HSE06 gives Co_Y in cubic O3Y2 (Y site, CN = 6 (O), d_avg = 2.28 Å, M = 4 μB (q = 0), 3 μB (q = -1)) (remark: such values missed their lab check) an emission bandwidth at 0 K for electron capture by a center of charge 0 of 0.60 eV.
HSE06 gives the (Si_Al + Y_Al) complex in 2H-AlN (charge 0, spin 1/2, about C1 symmetry, nucleus: Si with 4 N at 1.76 to 1.87 Å, part of the defect and with the most spin) (remark: the isotropic part lacks core polarization) a ²⁹Si isotropic hf coupling (A_xx + A_yy + A_zz)/3 of -85.9 MHz and an anisotropic HF interaction constant b for ²⁹Si (defined by A∥ = a + 2b) of -19.3 MHz.
rev-vdW-DF2//r2SCAN+rVV10 predicts that the ligand transfer F* + HI → I* + HF, which hands I to a top In atom (originally bonded to 6 F) on InF3(01-12) facet (1.17 nm^2 surface supercell) (remark: r2SCAN+rVV10 missed its lab check on barriers; a more strongly bound state lies off this path) has a max_(i<j) (E_j − E_i) along the reaction path, including desorption of 0.41 eV.
RPBE on r2SCAN geometries gives dissolved Au in Mo3Si [Pm-3n] (rich limits set by the pure elements or spontaneous vacancies, ignoring other compounds) (remark: the same calculation in r2SCAN missed its lab check; this route is in doubt) an activation energy for Mo-vacancy-mediated diffusion at equilibrium under Mo-rich conditions, referenced to the most stable site of 5.51 eV and an equilibrium activation energy for diffusion by the Mo vacancy mechanism, relative to its most stable site (Si-rich limit) of 3.47 eV.
LC-ωPBE-D3(BJ)/SMD//B3LYP-D4 gives combined attack by HF(aq) and H3O⁺(aq) on the SiON model cluster Si(OH)3-OSi(NH2)3 with rupture of the Si–O bond (associative route in 1 M pre-associated etchant with 3 extra explicit solvent waters) (remark: this method missed its lab check; the change with temperature is unreliable) a log₁₀(k_TST/s⁻¹) per bond (80 °C, [preassociated etchant] = 1 M) of 7.8.
r2SCAN+rVV10//rev-vdW-DF2 predicts that dissociation of adsorbed HF into F* and H* on Ru(0001) at a F precoverage of 11.8 nm⁻² (cell cross-section 1.02 nm^2) (remark: the same calculation in rev-vdW-DF2 missed its lab check on clean surfaces' barriers; an adsorbed state may be short-lived) has a transition-state energy relative to the adsorbed reactant of 1.82 eV.
PBEsol on r2SCAN geometries predicts that interstitial Ti in amorphous Ni50Ta50 (inserted into the largest voids, then relaxed, average over sites) (remark: not checked against measurements; a learned potential made the glass) has a solution energy relative to bulk Ti of 0.18 eV and an E_sol at the saddle point of the easiest hop, referenced to bulk Ti of 1.71 eV.
HSE06 on r2SCAN geometries gives an O atom (bonded to 3 In; 3.98 Å from the defect) at interstitial H (charge +1; as a hydroxyl; nearest metals In at 2.5 Å, In at 2.5 Å, Ga at 2.5 Å, Ga at 2.5 Å and In at 2.9 Å) in amorphous InGaZnO_x (In/Ga/Zn molar ratio 2/1/1) (remark: such values missed their lab check; a learned potential made the glass; the sign means little, as η is near 1) a ¹⁷O NMR quadrupolar coupling parameter C_Q of -3.18 MHz.
r2SCAN molecular dynamics predicts that one impact of a neutral 25 eV Kr atom on Si0.5Ge0.5(100)-(2×1):Cl surface with one Cl bonded to each dimer atom (incident along the surface normal, aim point 0.1 Å from the topmost Si, trajectory 0.64 Å from Cl (1.9 Å above the top) and 0.10 Å from a top Si, T = 0 K, depth measured down from the topmost host atom (negative above)) (remark: one trajectory, not a mean) has a potential energy change at 1.3 fs of -0.02 eV, a potential energy change at 9.8 fs of 0.06 eV, a potential energy change at 18.5 fs of 0.93 eV, a potential energy change at 27.5 fs of 5.20 eV, a potential energy change at 33.7 fs of 8.34 eV and a potential energy change at 40.4 fs of 6.89 eV.
RPBE//r2SCAN+rVV10 predicts that the reaction PH3(g) → PH2* + H* (dissociative adsorption; PH2 goes to the In atom and H to the As atom) at two bonded surface atoms (bare In and bare As) on clean InAs(110) (1.57 nm² cell) (remark: not checked against measurements) has an adsorption energy of the reactant before it reacts (negative values mean binding) of -0.15 eV and a product energy referenced to the separated reactants of 0.05 eV.
GGA-PBEsol gives KNbO3 (perovskite) (fully optimized at 0 GPa, space group R3m, pseudocubic axes chosen so that a ≤ b ≤ c) (remark: the same calculation in r2SCAN+rVV10 missed its lab check; the cell is polar, so this may be a frozen ferroelectric's response; one mode may be slightly unstable) a soft-mode fraction of the ionic dielectric tensor component ε_ion,bb of 0.72 and a c-axis soft-mode contribution normalized to the c-axis ionic dielectric constant of 0.72.
LAK with a full core hole on r2SCAN geometries predicts that an O atom (neighbours Ga at 1.89 Å (which has 4 O), Ga at 1.95 Å (5 O), In at 2.11 Å (6 O)) in amorphous In-Ga mixed oxide with a molar In-to-Ga ratio of 2:1 (defect-free quenched configuration #8, spectral broadening 1 eV, measured ZnO peak used as the energy calibration standard) (remark: such values missed their lab check; a learned potential made the glass) has an onset energy of the oxygen K-edge NEXAFS spectrum at the 0.25 Mb level of 532.87 eV, a normalized first moment of the O K-edge XAS spectrum over 528–548 eV of 538.51 eV, a X-ray absorption peak energy E_p (O K edge, 1st of 2 peaks) of 535.1 eV and an energy position of oxygen K-edge XANES peak 2 of 2 of 546.4 eV.
binary-encounter-Bethe (BEB) theory on G0W0 levels//ωB97X-D3(BJ) predicts that gaseous FCN (name: cyanogen fluoride) (remark: not checked against measurements) has an electron-impact TICS at 15 eV of 0.152 Å², an electron-impact TICS at 20 eV of 0.825 Å², an electron-impact TICS at 30 eV of 2.11 Å², an electron-impact TICS at 50 eV of 3.51 Å², an electron-impact TICS at 70 eV of 4.03 Å² and an electron-impact TICS at 100 eV of 4.20 Å².
r2SCAN-D4/SMD//B3LYP-D4 predicts that the aqueous oxidation of the Si-Sb bond of SiH2(OH)-SbH2 (a cluster model of antimony-doped silicon) by peracetic acid with HF (3 further explicit waters, etchant at 1 mol/L, its parts already together, one-step oxidation) (remark: this method missed its lab check) has a ΔG(separated reactants → reactant complex) at 25 °C of 16.8 kJ/mol, a free-energy barrier relative to infinitely separated reactants, Si-O forms, Sb-O forms, Si-Sb breaks, O-O breaks, 5 H transfers, 25 °C of 57.4 kJ/mol and a relative free energy of the product complex (PC) at 25 °C, with the sum of the isolated reactants set to zero of -422.8 kJ/mol.
transition-state theory with Eckart tunneling on PBE0-D3(BJ)//ωB97X-D3(BJ) predicts that the gas-phase reaction Ru(C2H5)Cp(CO)2 + SiH(CH3)3 → RuHCp(CO)2 + Si(CH2CH3)(CH3)3 (remark: not checked against measurements; part of the path wasn't followed, so the barrier may be higher) has a log10 k at 100 °C (high-pressure limit, k in cm³ molecule⁻¹ s⁻¹) of -41.3, a log10 k at 200 °C (high-pressure limit, k in cm³ molecule⁻¹ s⁻¹) of -35.9, a log10 k at 300 °C (high-pressure limit, k in cm³ molecule⁻¹ s⁻¹) of -32.4 and a log10 k at 400 °C (high-pressure limit, k in cm³ molecule⁻¹ s⁻¹) of -29.8.
HISS gives oxygen interstitial near the heterointerface of an amorphous SiO2 film on amorphous InGaZnO4 (interface 1, 5.1 Å deep in a-InGaZnO4, charge +2 bonded to 1 O, charge 0 bonded to 1 Ga + 1 In + 1 Zn) (remark: one site in one model; shallow levels aren't counted; includes a wider rearrangement of the stack; the defect moves or rebonds away from this site; its depth differs with its charge) a most stable defect charge state with the Fermi energy at the amorphous InGaZnO4 valence-band edge of 2 e and a thermodynamically stable charge state for E_F at the a-InGaZnO4 CBM of 0.00 e.
HSE06 predicts that C on O's site next to S on O's site in monoclinic HfO2 [P21/c] (charge +1, spin 1/2, on the O site with 3 Hf at a mean 2.08 Å and the O site with 3 Hf at a mean 2.08 Å, about C1 symmetry, nucleus: Hf with 6 O at 2.03 to 2.27 Å, 1 C at 2.25 Å and 1 S at 3.22 Å, 2.25 Å from the atom with the most spin) (remark: the isotropic part lacks core polarization) has an A_iso(¹⁷⁷Hf) of 18.0 MHz and an axial part (A∥ − A_iso)/2 of the ¹⁷⁷Hf hyperfine tensor of 3.13 MHz.
r²SCAN predicts that an In atom (bonded to 6 O; 3.80 Å from the defect) at an O vacancy holding one H (charge -1; as H on metal; the missing O was bonded to 3 In; nearest metals In at 2.1 Å, In at 2.2 Å, In at 2.3 Å, Zn at 3.1 Å and Zn at 3.2 Å) in amorphous In-Zn mixed oxide with a molar In-to-Zn ratio of 1:1 (remark: not checked against measurements; a learned potential made the glass; it may ionize in a larger cell; metals trap two of the electrons, and in HSE06 such forms are almost never as stable as charge +1; without the cell's charged background, about 0.2 eV higher per unit of positive charge; with the core hole its sign may differ) has an initial-state ΔBE(In 1s) vs. the In mean in the defect-free film of -0.41 eV and an initial-state contribution to the In 1s binding energy shift, referenced to the same atom with no defect present of -0.07 eV.
PBEsol ΔSCF on HSE06 geometries gives an In atom (bonded to 4 O at 2.09 to 2.15 Å and 1 F at 2.24 Å; bonded to the added F; 0.7 Å into the amorphous Al2O3 from the interface) at an O vacancy with added F (charge +1; 1.2 Å into the amorphous In3GaZn2O8 from the interface) in a stack of all-amorphous Al2O3-on-In3GaZn2O8 stack (remark: atoms' shifts narrowly missed their lab check; one small model of the interface) a ΔE_B(In 3d) relative to the same atom in the defect-free system of 0.66 eV, an initial-state contribution to the In 3d core-level shift relative to the same atom without the defect of 0.58 eV and a final-state component of the In 3d CLS vs. the same atom in the defect-free cell of 0.08 eV.
PBEsol on r2SCAN geometries predicts that vacancy-mediated migration of K in N3Nb4 [I4/mmm] (on the Nb sublattice, in a pair with one Nb vacancy) (remark: not checked against measurements; activation energies built on it missed their lab check) has a barrier to migration parallel to the (001) plane of 3.80 eV, an upper bound on the 3D migration barrier of 4.87 eV and a highest transition-state energy among the impurity hops, referenced to the ground-state impurity–vacancy complex of 2.98 eV.
transition-state theory on HSE06-D3(BJ)//r2SCAN+rVV10 with a ωB97M-V cluster correction gives the reaction SiH3* → SiH2* + H* (decomposition of an adsorbed fragment; the group's H moves to a surface C atom that is two bonds from its site) at two neighbouring top atoms (C-SiH3 and bare C) on otherwise hydrogen-terminated diamond (111) (slab area 0.88 nm² per cell) (remark: r2SCAN+rVV10 missed its lab check on barriers) a log₁₀[k(700 °C)/s⁻¹] for the barrier-crossing step of 9.7, a log₁₀[k(900 °C)/s⁻¹] for the barrier-crossing step of 10.2 and a log₁₀[k(1100 °C)/s⁻¹] for the barrier-crossing step of 10.6.
harmonic transition-state theory on rev-vdW-DF2 gives the reaction AlH3(N(CH3)3)* → AlH2(N(CH3)3)* + H* on Al/Ir-terminated IrAl(110) precovered with 2.9 CH2CHCH2 per nm² (1.02 nm² cell) (remark: this method missed its lab check on clean surfaces' barriers; only an estimate, as no saddle converged; may be too fast, as any rise to the separated fragments isn't counted) a log10(reaction probability per collision from the gas) at 300 °C, site blocking by the layer ignored of 0.0.
ωB97M-V/SMD//B3LYP-D4 with no outer waters gives the aqueous conversion of [Ta(C2H4O2)(OH)4]⁻ (distorted octahedral, singlet, ligand bound by 2 alcohol O) to [Ta(C2H5O2)(OH)5]⁻ (octahedral, singlet, ligand bound by 1 alcohol O, protonated at alcohol O) (balanced by liquid water; ligand, in any protonation state: ethylene glycol) (remark: not checked against measurements) a standard Gibbs free energy change at 25 °C of 16.0 kJ/mol.
r²SCAN predicts that Sb interstitial migration in rutile GeO2 (path: the lowest for long-range travel, charge +3) (remark: a rival form or path lies close; not checked against measurements) has a migration energy E_m at ΔV/V_0 = -1.5% (hydrostatic) of 2.822 eV, a migration energy E_m at ΔV/V_0 = +1.5% (hydrostatic) of 2.770 eV, an activation energy for migration under -2% biaxial strain in the (001) plane of 3.024 eV, a lowest migration barrier over all orientations with uniaxial stress along [100] giving -1% strain of 2.770 eV and a lowest migration barrier over all orientations with uniaxial stress along [100] giving +1% strain of 2.681 eV.